Calculated properties

Compound  Space group  System  Method  Result
tetragonal LiNiLa₂Sb₄  P4̄m2  +2% (100) biaxial strain  DFT (PBE)  c-axis lattice parameter 10.32 angstrom; theoretical density 6.677 g/cm³; mean nearest-neighbor separation 2.931 angstrom; smallest first-neighbour distance of nickel 2.618 angstrom; d_max from Ni to its first coordination shell 2.654 angstrom; relative change in the (100) interplanar spacing -1.341 %
tetragonal ordered BaZr₀.₅Ti₀.₅O₃  P4/mmm  +1% (100) biaxial strain  DFT (PBEsol)  c-axis lattice parameter 4.147 angstrom; theoretical density 6.138 g/cm³; mean nearest-neighbor separation 2.181 angstrom; smallest first-neighbour distance of barium 2.860 angstrom; d_max from Ba to its first coordination shell 2.911 angstrom; relative change in the (100) interplanar spacing -0.629 %